{"compound": "a-Zr₀.₆Hf₀.₄O₂ on gallium nitride", "method": "r2SCAN with hybrid band edges", "remark": "a learned potential made the glass; this method failed a lab check: barrier for electrons", "conduction band offset (barrier for electrons) [eV]": 1.351}
{"compound": "R-3m B13C2(01-12) on Pmc21 AlInN2(100) [wurtzite (11-20)]", "method": "r2SCAN+rVV10 with HSE06 band edges", "remark": "this method failed a lab check: a barrier's change between two metals on one substrate", "Schottky barrier to the conduction band [eV]": 0.33, "Schottky barrier to the valence band [eV]": 2.18}
{"compound": "Fd-3m PrPt₂(100) deposited on Pnma antimony selenide (100)", "method": "r2SCAN+rVV10", "remark": "this method failed a lab check: work of separation", "W_sep [J/m2]": 2.52}
{"compound": "Pm-3m ThTe(100) on Fd-3m MgRh2O4(100)", "method": "r2SCAN+rVV10", "smallest cross-interface atomic separation [Å]": 2.12, "interface dipole [eV]": 0.06}
{"compound": "P63mc AlN(10-10) on Fm-3m NbN(100)", "method": "r2SCAN+rVV10", "remark": "this method missed its lab check", "zero-frequency relative permittivity of the film in the normal direction": 7.88}
{"compound": "P6₃/m silicon nitride (10-10)/P2₁/m hafnium triselenide (101) interface", "method": "r2SCAN+rVV10 with HSE06 band edges", "valence-band edge of Si₃N₄ above that of HfSe₃ [eV]": -1.30, "conduction-band edge of Si₃N₄ above that of HfSe₃ [eV]": 3.66}
{"compound": "R3m barium titanate (11-20)/Fm-3m lead telluride (110) interface", "method": "r2SCAN+rVV10 with HSE06 band edges", "valence-band edge of BaTiO₃ above that of PbTe [eV]": -2.70}
{"compound": "Ba₃Ti/a-HfSiO₄ gate stack", "method": "DFT (r2SCAN)", "remark": "a learned potential made the glass", "Φm of the separated electrode [eV]": 2.303}